a mean-field microkinetic model on RPBE//rev-vdW-DF2 (worse than guessing on published processes) predicts that thermal ALD of Ni on Ni(111) from Ni(tmeda)Cl2, then O2, then NH3 (doses: 10 Pa for 2 s then 100 Pa for 10 s then 100 Pa for 10 s, with 5 s purges, tmeda: tetramethylethylenediamine) (remark: this model missed its lab check; the model has no sink for the precursor's carbon, so any that stays limits growth; the precursor may be bound too weakly, as this method favours another spin; saturation is unsure, as dense layers rebuild the surface; no growth of Ni, with solid NiO favoured; that may be false, as this functional puts deposition too far uphill) has a net number of Ni atoms deposited per unit area per cycle at 100 °C of 0.00 atoms/nm².
a mean-field microkinetic model on rev-vdW-DF2 (worse than guessing on published processes) gives thermal ALD of NiSi on Ni/Si-terminated NiSi(010) (axes b < a < c) from Ni(PF₃)₄, then Si₂Cl₆, then H₂ (doses: 10 Pa for 2 s then 100 Pa for 10 s then 100 Pa for 10 s, with 5 s purges) (remark: this model missed its lab check; no growth of NiSi; that may be false, as this functional puts deposition too far uphill) a net number of Ni atoms deposited per unit area per cycle at 100 °C of 0.00 atoms/nm², a net number of Si atoms deposited per unit area per cycle at 100 °C of 0.00 atoms/nm², a net number of Ni atoms deposited per unit area per cycle at 200 °C of 0.00 atoms/nm², a net number of Si atoms deposited per unit area per cycle at 200 °C of 0.0063 atoms/nm², a net number of Ni atoms deposited per unit area per cycle at 300 °C of 0.00 atoms/nm² and a net number of Si atoms deposited per unit area per cycle at 300 °C of 0.00 atoms/nm².